Calculated properties

1. YRhCuGe<sub>2</sub> [I-4m2]: DFT-r2SCAN reflectance (450 nm) 39 %, reflectance (550 nm) 41 %, reflectance (633 nm) 44 %, reflectance (650 nm) 46 %
2. Ca<sub>5</sub>Sb<sub>3</sub>O [I4/mcm]: r2SCAN+rVV10 reflectance (450 nm) 35 %, reflectance (550 nm) 25 %, reflectance (633 nm) 30 %, reflectance (650 nm) 30 %
3. La<sub>4</sub>Y<sub>3</sub>MgTe<sub>8</sub> [R-3m]: r2SCAN+rVV10 reflectance (450 nm) 16 %, reflectance (550 nm) 17 %, reflectance (633 nm) 27 %, reflectance (650 nm) 28 %
4. Ag9In2Bi [P4/mmm]: DFT-r2SCAN reflectance (450 nm) 69 %, reflectance (550 nm) 72 %, reflectance (633 nm) 79 %, reflectance (650 nm) 81 %
5. WMoC<sub>2</sub> [Imm2]: DFT-r2SCAN reflectance (450 nm) 49 %, reflectance (550 nm) 47 %, reflectance (633 nm) 50 %, reflectance (650 nm) 50 %
6. Y3Pd2Sn3 [Cmcm]: DFT-r2SCAN reflectance (450 nm) 44 %, reflectance (550 nm) 46 %, reflectance (633 nm) 46 %, reflectance (650 nm) 47 %
7. CaMg<sub>3</sub>Pd [Cmmm]: DFT-r2SCAN reflectance (450 nm) 69 %, reflectance (550 nm) 73 %, reflectance (633 nm) 76 %, reflectance (650 nm) 76 %
8. RhIrPd<sub>2</sub> [R3m]: DFT-r2SCAN reflectance (450 nm) 69 %, reflectance (550 nm) 73 %, reflectance (633 nm) 75 %, reflectance (650 nm) 75 %
9. Sc<sub>6</sub>AsSe<sub>3</sub>S<sub>2</sub> [C2/m]: DFT-r2SCAN reflectance (450 nm) 18 %, reflectance (550 nm) 22 %, reflectance (633 nm) 46 %, reflectance (650 nm) 49 %
10. Ca2Au8Zn3Ga [C222]: DFT-r2SCAN reflectance (450 nm) 62 %, reflectance (550 nm) 70 %, reflectance (633 nm) 72 %, reflectance (650 nm) 72 %
11. Hf<sub>4</sub>Ir<sub>3</sub>Cu [Pmm2]: DFT-r2SCAN reflectance (450 nm) 49 %, reflectance (550 nm) 52 %, reflectance (633 nm) 51 %, reflectance (650 nm) 51 %
12. BaAu4Al8Ge [P4mm]: DFT-r2SCAN reflectance (450 nm) 50 %, reflectance (550 nm) 38 %, reflectance (633 nm) 39 %, reflectance (650 nm) 40 %
13. HfPtZn [P-62m]: DFT-r2SCAN reflectance (450 nm) 55 %, reflectance (550 nm) 55 %, reflectance (633 nm) 48 %, reflectance (650 nm) 46 %
14. Y<sub>2</sub>Pd<sub>3</sub>Ga<sub>4</sub> [Cmce]: DFT-r2SCAN reflectance (450 nm) 46 %, reflectance (550 nm) 55 %, reflectance (633 nm) 64 %, reflectance (650 nm) 65 %
15. Sc<sub>4</sub>RhGa<sub>3</sub> [P4/mmm]: DFT-r2SCAN reflectance (450 nm) 53 %, reflectance (550 nm) 54 %, reflectance (633 nm) 57 %, reflectance (650 nm) 57 %
16. MgZr<sub>5</sub>In<sub>3</sub> [P6<sub>3</sub>/mcm]: DFT-r2SCAN reflectance (450 nm) 52 %, reflectance (550 nm) 51 %, reflectance (633 nm) 52 %, reflectance (650 nm) 53 %
17. KVS<sub>3</sub> [P2<sub>1</sub>/m]: r2SCAN+rVV10 reflectance (450 nm) 32 %, reflectance (550 nm) 32 %, reflectance (633 nm) 29 %, reflectance (650 nm) 29 %
18. YHfPd<sub>2</sub> [R-3m]: DFT-r2SCAN reflectance (450 nm) 40 %, reflectance (550 nm) 47 %, reflectance (633 nm) 56 %, reflectance (650 nm) 58 %
19. MgRuIn [Cmcm]: DFT-r2SCAN reflectance (450 nm) 45 %, reflectance (550 nm) 49 %, reflectance (633 nm) 46 %, reflectance (650 nm) 45 %
20. Sr<sub>2</sub>IrPdIn<sub>4</sub> [Amm2]: DFT-r2SCAN reflectance (450 nm) 48 %, reflectance (550 nm) 46 %, reflectance (633 nm) 55 %, reflectance (650 nm) 56 %
21. Hf<sub>3</sub>NiPd<sub>2</sub>Al<sub>3</sub> [P-62m]: DFT-r2SCAN reflectance (450 nm) 54 %, reflectance (550 nm) 56 %, reflectance (633 nm) 56 %, reflectance (650 nm) 56 %
22. CaMgPt<sub>2</sub>Al [I-4m2]: DFT-r2SCAN reflectance (450 nm) 47 %, reflectance (550 nm) 59 %, reflectance (633 nm) 59 %, reflectance (650 nm) 62 %
23. TiFe<sub>6</sub>Sn<sub>6</sub> [P6/mmm]: DFT-r2SCAN reflectance (450 nm) 50 %, reflectance (550 nm) 52 %, reflectance (633 nm) 59 %, reflectance (650 nm) 58 %
24. Zr3Pd [Cmcm]: DFT-r2SCAN reflectance (450 nm) 61 %, reflectance (550 nm) 60 %, reflectance (633 nm) 63 %, reflectance (650 nm) 64 %